Simulation summary

single zirconium atom on free-standing graphene with a divacancy whose 4 rim carbons each carry one H, as adsorbed / r2SCAN+rVV10 / net Bader charge of Zr: 1.78 e / m_Hirshfeld(Zr): 0.00 Bohr magnetons / total spin magnetic moment: 0 Bohr magnetons / closest Zr–H distance: 2.22 Å / closest Zr–C distance: 2.24 Å
P21/c ZrO₂ with 3.12% of the cations replaced by Gd and 3.12% by Ta, unstressed, disorder represented by a single Zr₃₀GdTaO₆₄ quasirandom cell / DFT-PBEsol (remark: not checked against measurements) / ΔE relative to the polar Pca2_1 phase: -48.7 meV per formula unit
LaCu₂Si₂ (I4/mmm, tetragonal), after r2SCAN structural relaxation / HSE06 + Boltzmann transport with a constant mean free path (remark: the same calculation in r2SCAN missed its lab check) / 1/(e·abs(mean RH)) at 295 K: 1.81 ×10²² cm⁻³ / Hall mobility at 295 K divided by the mean free path in nm: 2.26 cm² V⁻¹ s⁻¹
monoclinic zirconium oxide (P2₁/c, monoclinic), interstitial nitrogen (Nᵢ), lowest-energy configuration for each charge state / DFT-HSE06 (remark: not checked against measurements) / relaxation volume in charge state +2 with the Fermi level at the valence band maximum: 5.2 Å^3 / relaxation volume in charge state +2 with the Fermi level at the conduction band minimum: 4.1 Å^3
reaction 3 Rh(acac)3(g) + 8 SiH3Cl(g) → Rh3Si4(s) + 9 CH3CCH(g) + 4 SiCl2(g) + 63/8 CH2CO(g) + 9/4 CO2(g) + 12 H2(g) + 45/8 H2O(g), acac: acetylacetonate / ωB97M(2) with measured sublimation enthalpies and rev-vdW-DF2's formation energy of the solid (remark: the same calculation in ωB97M-V missed its lab check) / ΔH_rxn(298 K): 24.77 eV
native cobalt oxide, modelled as wurtzite CoO(0001) with 5.7 bridging OH/nm², reaction Ru(tmm)(CO)3 → Ru(tmm)(CO)2* + CO (Ru(tmm)(CO)3 = tricarbonyl(trimethylenemethane)ruthenium) at a full inhibitor layer of acetic acid (bound by AcOH + OH* → C2H3O2* + H2O; 5.7 per nm²), less one molecule per cell,, surface cell area 1.40 nm² / HSE06-D3(BJ)//r2SCAN+rVV10 (remark: not checked against measurements) / ETS relative to the separated reactants: 1.64 eV / activation barrier from the adsorbed state: 2.33 eV / transition-state energy difference between the inhibited and uninhibited surfaces (inhibited − uninhibited, each at its best site): 0.46 eV / reaction energy from the separated reactants to the adsorbed products: 1.19 eV / ΔE, separated reactants → separated products: 1.20 eV
AlI(a) → Al(a) + I(a) dissociation step on the Mo(111) facet / rev-vdW-DF2 (remark: the saddle is mainly another motion than the bond's breaking) / transition-state Al–I bond length for the bond being broken: 2.83 Å / abs(ν_imag) at the TS, rigid slab: 25 1/cm / net QTAIM charge on the adsorbate in the transition state: 0.08 e / ZPE(TS) − ZPE(reactant state): 0.00 eV
TiN(100) (clean surface), reaction [C6H18NSi2]* + Ru(EtCp)2 → EtCp* + [C6H18NSi2]Ru(EtCp)* (Ru(EtCp)2 = bis(ethylcyclopentadienyl)ruthenium) at a full inhibitor layer of hexamethyldisilazane (bound by SiMe3(NHSiMe3) → Si2C6H18N* + ½ H2; 1.7 per nm²), less one molecule per cell,, 1.78 nm² slab cell, gas phase at 10 Pa / transition-state theory on r2SCAN+rVV10 (remark: not checked against measurements; from a constrained structure, not a true saddle; its electronic state is in doubt; with estimated vibrations) / log10 of the attempt frequency for reaction from the adsorbed state in s⁻¹ at 250 °C: 13.5 / log10 of the surface reaction rate constant relative to the adsorbed state, k in s⁻¹, T = 250 °C: -21.0
Ti(CH3)2Cp adsorbed on Si-terminated C54-TiSi2(111) / rev-vdW-DF2 (remark: some starts fell apart, so it may be short-lived) / shortest adsorbate-to-substrate Ti–Si bond distance: 2.75 Å / shortest Ti(adsorbate)–Ti(surface) bond length: 2.85 Å / shortest adsorbate-to-substrate C–Si bond distance: 1.97 Å / longest Ti–C bond in the adsorbed species: 2.54 Å / intramolecular Ti–H bond length of the adsorbed species: 2.06 Å / d_C–C of the adsorbed species: 1.42 Å
bare Cu(111), reaction [C2H3O2]* + Hf(NMe2)4 → NMe2* + [C2H3O2]Hf(NMe2)3* (Hf(NMe2)4 = tetrakis(dimethylamido)hafnium) at a full inhibitor layer of acetic acid (bound by AcOH → C2H3O2* + ½ H2; 6.7 per nm²), 1.48 nm² cell, gas at 10 Pa / transition-state theory on rev-vdW-DF2//r2SCAN+rVV10 (remark: not checked against measurements; a lower path may exist; from a constrained structure, not a true saddle; the final products' energy is unknown; with estimated vibrations) / log10 of the net rate per site in s⁻¹ at 150 °C, ignoring competing reactions: -36.3 / log10 of the net rate per site in s⁻¹ at 250 °C, ignoring competing reactions: -30.4 / log10 of the net rate per site in s⁻¹ at 350 °C, ignoring competing reactions: -26.4
MgNi6Si6 (P6/mmm), r2SCAN structure / DFT-r2SCAN / specific Sharvin conductance, (0001) plane: 0.704 ×10¹⁵ S/m² / specific Sharvin conductance, (101̄0) plane: 0.360 ×10¹⁵ S/m² / specific Sharvin conductance, (112̄0) plane: 0.365 ×10¹⁵ S/m² / specific Sharvin conductance, (101̄1) plane: 0.491 ×10¹⁵ S/m²
gaseous HfO⁺, doublet, cation of: hafnium monoxide / ωB97X-D3(BJ) / distance between the hafnium and oxygen atoms: 1.689 Å
splitting of surface-bound SiH₃OC(CH₃)(CHC(CH₃)(O)) into surface-bound acac and SiH₃ fragments on the CoSi₂(111) slab terminated by silicon, acac: acetylacetonate / rev-vdW-DF2 / transition-state O–Si bond length for the bond being broken: 2.21 Å / abs(ν_imag) at the TS, rigid slab: 192 1/cm / net QTAIM charge on the adsorbate in the transition state: -0.46 e / ZPE(TS) − ZPE(reactant state): -0.04 eV
initially unmodified, bare monoclinic HfO₂(1̄11) in which 3.1 O per square nanometre have each given way to 2 Cl, 1.31 nm² supercell / HSE06//r2SCAN+rVV10 / modification-induced vacuum level shift, measured against the potential deep inside the slab: 1.17 eV
H-terminated Si(110) (one H per surface Si atom), etch step (*Si)(*SiH)SiF2 + HF(g) → (*Si)SiF3 + *SiH2 (HF breaking the Si-Si chain bond; once the site has reacted with 1 HF), cell area 1.25 nm² / HSE06-D3(BJ)//r2SCAN+rVV10 with a CCSD(T) cluster correction (remark: not checked against measurements) / ΔE_ads prior to reaction (< 0 when bound): -0.23 eV / energy of reaction (infinitely separated reactants to product): -0.64 eV
interface-adjacent O vacancy for o-Hf₀.₅Zr₀.₅O₂(100) on a-SiO₂, 0.3 Å into the orthorhombic Hf0.5Zr0.5O2 from interface 2, at a site bonded to 1 Hf + 1 Si + 1 Zr / DFT-HSE06 (remark: one site in one model; a metastable level; the defect moves or rebonds away from this site; this method missed its lab check) / E(+2/+1) − Ev, orthorhombic Hf₀.₅Zr₀.₅O₂: 4.43 eV / transition level below conduction band of orthorhombic Hf0.5Zr0.5O2 (+2/+1): 1.13 eV / trap energy ET − EV for the +2/+1 transition, with respect to the a-SiO₂ valence band: 4.89 eV / (+2/+1) charge transition level below the CBM of amorphous SiO₂: 2.59 eV / E(+1/0) − Ev, orthorhombic Hf₀.₅Zr₀.₅O₂: 3.24 eV / transition level below conduction band of orthorhombic Hf0.5Zr0.5O2 (+1/0): 2.32 eV